An O vacancy (charge +1; the missing O was bonded to 1 In and 2 Ga; nearest metals Ga at 2.2 Å, In at 2.3 Å, Ga at 2.9 Å, In at 2.9 Å and Zn at 3.6 Å) in InGaZnO4 (amorphous) was studied in HSE06 on r²SCAN geometries (remark: not checked against measurements; a learned potential made the glass; this form is never the stable one in HSE06), where its rms width of the whole ESR spectrum from In, Ga and H hyperfine coupling equals 199.6 mT, its rms EPR linewidth ΔB_rms (whole pattern, In, Ga and H hyperfine structure, top-contributing nucleus left out) equals 51.2 mT and its fractional spin participation ratio in a supercell of approximately 170 atoms equals 0.047. An O vacancy (charge +1; the missing O was bonded to 2 In and 3 Zn; nearest metals Zn at 1.9 Å, In at 2.2 Å, Zn at 2.4 Å, Zn at 2.6 Å and In at 2.6 Å) in amorphous In-Zn-O with In:Zn = 1:1 was studied in HSE06 on r²SCAN geometries (remark: not checked against measurements; a learned potential made the glass; it may ionize in a larger cell; this form is never the stable one in HSE06), where its rms width of the whole ESR spectrum from In, Ga and H hyperfine coupling equals 197.8 mT, its rms EPR linewidth ΔB_rms (whole pattern, In, Ga and H hyperfine structure, top-contributing nucleus left out) equals 15.8 mT and its fractional spin participation ratio in a supercell of approximately 160 atoms equals 0.068. Within HSE06 on r²SCAN geometries, an O vacancy holding one H (charge 0; as H on metal; the missing O was bonded to 1 In and 3 Zn; nearest metals Zn at 1.7 Å, In at 1.9 Å, Zn at 2.1 Å, Zn at 2.6 Å and Zn at 3.5 Å) in a-InGaZnO (In:Ga:Zn = 1:1:2) (remark: not checked against measurements; a learned potential made the glass; it may ionize in a larger cell; this form is never the stable one in HSE06) is found to have an rms width of the whole ESR spectrum from In, Ga and H hyperfine coupling of 663.7 mT, an rms EPR linewidth ΔB_rms (whole pattern, In, Ga and H hyperfine structure, top-contributing nucleus left out) of 18.1 mT and a fractional spin participation ratio in a supercell of approximately 160 atoms of 0.029. Within LAK on r²SCAN geometries, an O vacancy (charge +1; the missing O was bonded to 4 Zn; nearest metals Zn at 2.0 Å, Zn at 2.1 Å, Zn at 2.2 Å, Zn at 3.2 Å and Zn at 3.3 Å) in a-InGaZnO (In:Ga:Zn = 1:1:4) (remark: not checked against measurements; a learned potential made the glass; this form is never the stable one in HSE06) is found to have an rms width of the whole ESR spectrum from In, Ga and H hyperfine coupling of 10.4 mT, an rms EPR linewidth ΔB_rms (whole pattern, In, Ga and H hyperfine structure, top-contributing nucleus left out) of 7.3 mT and a fractional spin participation ratio in a supercell of approximately 160 atoms of 0.073.